Formula; Symmetry; System; Functional; Remark; Result; measured
In4 K1 Pb2 Rb3 Sn2; I4mm, no. 107; -; DFT-HSE06; -; energy of formation -0.23 eV per atom; -
Ba1 Ga3 Ru1; I4mm, no. 107; -; MACE-MPA-0 (machine-learned potential); -; "shear modulus (Hill average) 18.55 GPa; Young's modulus (Hill average) 50.08 GPa; elastic constant C11 133.1 GPa; elastic constant C12 15.90 GPa; elastic constant C13 37.59 GPa; elastic constant C33 67.21 GPa"; -
V5Ge; Cmmm; on the lattice of V5Sn; DFT-PBEsol; -; lowest optical phonon at the zone centre (negative if imaginary) 96.74 cm⁻¹; -
Al3 As2 In4 Sb5; R3m, no. 160; uniaxially strained by +1% along [0001]; DFT-PBEsol; without LO-TO splitting; top optical phonon 339 cm⁻¹; -
Cu2 S4 Si1 Zn1; Pmn21, no. 31; -; DFT-HSE06; -; calculated band gap 2.65 eV; band gap = 3.1 eV (wurtz-stannite, indirect, E parallel to c, extrapolated to 0 K)
Cl2 Se1 Zn2; P-3m1, no. 164; -; rVV10; -; energy of formation -0.89 eV per atom; -
As1 Pt1 Te1; Pmn21, no. 31; -; DFT-r2SCAN; -; volume 22.4 Å³ per atom; -
Pb2CdI6; P-31m; at 6 GPa; r²SCAN+D3(BJ); -; lowest optical phonon at the zone centre (negative if imaginary) 12.00 cm⁻¹; -